DFT results

At the r²SCAN level, Hf3BOTe (space group Pmma) shows a magnetization M of 0.0 Bohr magnetons per atom. According to r²SCAN, ScIn7Ge7O24(CO4) (space group P1) has a magnetization M of 0.0 Bohr magnetons per atom. At the HSE06+D3 level, β-SnS (space group Cmcm) shows a magnetization M of 0.0 Bohr magnetons per atom. According to r²SCAN, PaB2C (space group I41/amd) has a magnetization M of 0.0 Bohr magnetons per atom.